α-AlF3(01-12), five-coordinated site, reaction Al(OiPr)3* → Al vacancy + Al(OiPr)3(g) at a top Al atom (originally bonded to 5 F), in-plane supercell area: 1.92 nm2 by RPBE//r²SCAN+rVV10 (remark: not checked against measurements; a state may be metastable) → desorption energy of the volatile etch product 1.78 eV
amorphous-phase GaF3, reaction Ga(NH3)2* + 3 F* → Ga vacancy + GaF3(NH3)2(g) at a top Ga atom (originally bonded to 5 F), in-plane supercell area: 1.39 nm2 by ωB97M-V//r²SCAN+rVV10 (remark: not checked against measurements; one site of one small amorphous model) → desorption energy of the volatile etch product 3.78 eV
CdF2 (111) surface, reaction Cd(NH3)* + 2 F* → Cd vacancy + CdF2(NH3)(g) at a top Cd atom (originally bonded to 7 F), in-plane supercell area: 1.50 nm2 by r²SCAN+rVV10 (remark: not checked against measurements) → desorption energy of the volatile etch product 5.03 eV
clean NiO(100) surface, reaction NiCl2(py)2* + 2 H* (on O) → Ni vacancy holding 2 H + NiCl2(py)2(g) (py = pyridine) at a top Ni atom (originally bonded to 5 O), in-plane supercell area: 1.38 nm2 by rev-vdW-DF2//r²SCAN+rVV10 (remark: not checked against measurements; a structure isn't fully relaxed; another spin state is close in energy) → desorption energy of the volatile etch product 2.31 eV
ZrO2(-111) (monoclinic, fluorinated surface, 18.0 F/nm²), reaction Zr(OH)3* + F* → Zr vacancy + ZrF(OH)3(g) at a top Zr atom (originally bonded to 6 F; already out on the surface, 6.4 Å from its lattice site), 1.33 nm² supercell with the surface rebuilt by RPBE//r²SCAN+rVV10 (remark: not checked against measurements; a state may be metastable; includes a rearrangement of the surface; the surface has many rebuilt forms, and lower ones may exist; the surface is metastable, as it has a lower form) → desorption energy of the volatile etch product -0.32 eV
β-ZrF4(100) with one added ZrF4 unit, reaction Zr(THF)* + 4 F* → ZrF4(THF)(g) at the added Zr atom (originally bonded to 6 F), 1.54 nm² cell by RPBE//r²SCAN+rVV10 (remark: not checked against measurements) → desorption energy of the volatile etch product -0.12 eV
CuBr(110), reaction Cu(hfac)* → Cu vacancy + Cu(hfac)(g) at a top Cu atom (originally bonded to 3 Br), 1.78 nm² cell by rev-vdW-DF2//r²SCAN+rVV10 (remark: not checked against measurements; a state may be metastable; the whole slab distorted, so it may not be the real surface) → desorption energy of the volatile etch product 1.72 eV
CuCl (110) surface, reaction Cu(DME)* + Cl* → Cu vacancy + CuCl(DME)(g) (DME = 1,2-dimethoxyethane) at a top Cu atom (originally bonded to 3 Cl), in-plane supercell area: 1.60 nm2 by rev-vdW-DF2//r²SCAN+rVV10 (remark: not checked against measurements; the whole slab distorted, so it may not be the real surface) → desorption energy of the volatile etch product 1.80 eV
PbF2 (β polymorph), (111) surface, reaction PbI* + F* → Pb vacancy + PbFI(g) at a top Pb atom (originally bonded to 7 F), in-plane supercell area: 1.35 nm2 by ωB97M-V//r²SCAN+rVV10 (remark: not checked against measurements; may include a rearrangement of the surface; the vacancy's form may be peculiar to r2SCAN+rVV10) → desorption energy of the volatile etch product 2.99 eV